Simulation summary

Crystal, System, Functional, Remark, Result
monoclinic hafnium(IV) oxide, "silicon replacing hafnium adjacent to carbon replacing oxygen (Si_{Hf}–C_{O}), charge -1, spin 1/2, on the O site with 4 Hf at a mean 2.20 Å, about C1 symmetry, nucleus: O with 3 Hf at 2.06 to 2.11 Å, 2.56 Å from the atom with the most spin", HSE06 hybrid DFT, this charge is never the stable one, isotropic ¹⁷O HFCC -33.4 MHz; uniaxial hyperfine constant b of the oxygen-17 nucleus (A∥ = a + 2b) -12.6 MHz; ¹⁷O quadrupolar coupling constant CQ 1.63 MHz; asymmetry parameter of the electric-field-gradient (EFG) tensor 0.55; atomic spin population (Voronoi partitioning) 0.079 electrons; s-orbital spin population in the atom's PAW sphere 0.004 electrons
a-SiO2 surface model carrying 1.4 free OH per square nanometre, "one impact of a neutral 5 eV F atom, incident along the normal, aimed at a point 0.1 Å from the highest Si atom, on a line that passes 1.28 Å from O at the top and 1.96 Å from H 0.1 Å above the top, slab at 0 K, at the moment of the greatest force on the projectile", r2SCAN molecular dynamics, "the total energy wasn't well conserved; one trajectory, not a mean; a learned potential made the glass", Ek(projectile) 0.97 eV